Calculations on GaAlNSb in P222₁ with DFT (r2SCAN) yield a density of states within about 0.4 eV of the Fermi energy of 0.372 states/eV per atom and a highest Gamma-point phonon wavenumber of the calculated cell of 639.3 cm^-1.
With vdW-DF-cx, we obtain for a (0001)-oriented slab of Ru (with a thickness of about 8 Å) a calculated band gap of 0.0 eV.
With DFT (PBEsol), we obtain for a MoFeAl(1 0 0) slab in I4mm (film thickness 7.1 Å) (remark: doubtful) an average nearest-neighbour interatomic distance of 2.427 angstrom, a z_max − z_min of the slab's atomic positions of 5.748 angstrom and a minimum interatomic distance of 2.338 angstrom.
Calculations on a TiNbO₄(1 0 0) slab in Cmmm (film thickness 6.7 Å) with DFT (PBE) yield a γ_surf of 0.5 J/m².
Calculations on a TiRuO₄(1 0 0) slab in Cmmm (film thickness 12.9 Å) with DFT (PBEsol) yield a γ_surf of 1.1 J/m².
With PET-OMat-S (machine-learned potential), we obtain for ordered In₀.₅Al₀.₂₅Ga₀.₂₅P₀.₅As₀.₅ in C2 a mixing enthalpy with respect to I212121 InGaPAs and I212121 InAlPAs of 0.756 meV per atom.
Calculations on a Mg₂Ag₅(0 0 1) slab in C2/m (film thickness 19.8 Å) with DFT (PBE) yield a density of states within about 0.2 eV of the Fermi energy of 0.284 states/eV per atom.
With DFT (PBEsol), we obtain for a RuC₂(1 0 0) slab in Pmmn (film thickness 6.4 Å) a density of states within about 0.2 eV of the Fermi energy of 0.542 states/eV per atom.
With HSE06@PBE, we obtain for a zinc-blende Si₀.₅Ge₀.₅(1 1 0) slab in F4̄3m (film thickness: 7.9 Å, termination: H) an EA of 3.1 eV.
With DFT (PBEsol), we obtain for an Al₃As₂Sb(1 0 0) slab in Imm2 (film thickness 8.3 Å) an average nearest-neighbour interatomic distance of 2.479 angstrom, a z_max − z_min of the slab's atomic positions of 7.024 angstrom and a minimum interatomic distance of 2.433 angstrom.
Calculations on a hexagonal close-packed Pb(0001) slab (film thickness 11.7 Å) with DFT (PBEsol) yield a work function Φ of 3.8 eV. Experiment gives Pb (phase not stated) a work function of 4.25 eV (polycrystal or average over low-index faces).
Calculations on RuNi₆Al₇ in P4/mmm with MACE-MPA-0 (machine-learned potential) yield a stiffness matrix element C44 of 111.2 GPa and a polycrystalline Poisson's ratio ν (Hill average) of 0.302.
With HSE06@PBE, we obtain for an AgSbSeTe(112̄0) slab in P3m1 (film thickness 6.4 Å) a calculated band gap of 0.7 eV.
With r2SCAN+rVV10, we obtain for a SnO₂(0001) slab in P3₂21 (film thickness 10.4 Å) a γ_surf of 1.0 J/m².
Calculations on a LiRh(112̄0) slab in P6̄m2 (film thickness 3.9 Å) with DFT (PBE) yield a work function Φ of 3.5 eV.
With DFT (PBE), we obtain for a neutral vacancy on the molybdenum sublattice (site 1 of 2) in TaW₂Mo₂N₅ in P3m1 (40-atom supercell) an average outward displacement of the defect's nearest neighbors of 0.013 angstrom and a maximum host-atom displacement Δr_max of 0.128 angstrom.